At the r2SCAN+rVV10 level, a cluster of 6 Sb atoms on TiN(111) where the next N layer is replaced in full by NH (unreacted adsorbed state) (remark: this method missed its lab check; the flat form may be barely stable, or a saddle; an idealized termination; the flat form isn't level) shows an energy of the heaped or upright form less the flat-lying form of -1.56 eV.
At the rev-vdW-DF2 level, Al 5-atom cluster on α-cristobalite SiO2(101) with 4.9 F per square nanometre (unreacted adsorbed state) (remark: the same calculation in r2SCAN+rVV10 missed its lab check; rests on an intact structure that is metastable against reacting with the surface; the flat form isn't level) shows an energy of the heaped or upright form less the flat-lying form of 0.03 eV.
According to r2SCAN+rVV10, a 5-atom Bi nanocluster on the Si(100)-(2×1) surface whose dimer atoms are each terminated by one H (unreacted adsorbed state) (remark: this method missed its lab check; the flat form isn't level) has an energy of the heaped or upright form less the flat-lying form of -1.07 eV.
According to rev-vdW-DF2, a 5-atom Ag nanocluster on the hydroxylated α-Al2O3(0001) surface carrying 15.3 bridging OH per nm² (unreacted adsorbed state) (remark: the same calculation in r2SCAN+rVV10 missed its lab check; the flat form isn't level) has an energy of the heaped or upright form less the flat-lying form of -0.23 eV.
At the rev-vdW-DF2 level, a 4-atom Pt cluster on a free monolayer of MoS2, with one top S in 16 missing (unreacted with the surface) (remark: the same calculation in r2SCAN+rVV10 missed its lab check; the flat form isn't level) shows an energy of the heaped or upright form less the flat-lying form of -1.08 eV.